Formula & Space group & System & Theory & Remark & Solute–vacancy binding energy (positive = attractive) [eV] \\
\hline
vanadium nitride (VN) & P-6m2, #187 & vacancy-mediated Pt diffusion, substitutional on the N site, paired with V_N & optB86b-vdW on r2SCAN geometries & not checked against measurements; may not be converged with the cell's size & 1.24 \\